{"compound": "Pd4ZnAl3", "space_group": "R-3m, no. 166", "method": "DFT (r2SCAN)", "partial DOS of Pd 4d states at E_F per eV and Pd atom": 0.22, "partial DOS of Zn 3d states at E_F per eV and Zn atom": 0.009, "partial DOS of Al 3p states at E_F per eV and Al atom": 0.36}
{"compound": "BiPt3O8", "space_group": "P63mc", "method": "DFT (r2SCAN)", "partial DOS of Bi 6s states at E_F per eV and Bi atom": 0.24, "partial DOS of Bi 6p states at E_F per eV and Bi atom": 0.036, "partial DOS of Pt 5d states at E_F per eV and Pt atom": 0.19, "partial DOS of O 2p states at E_F per eV and O atom": 0.17}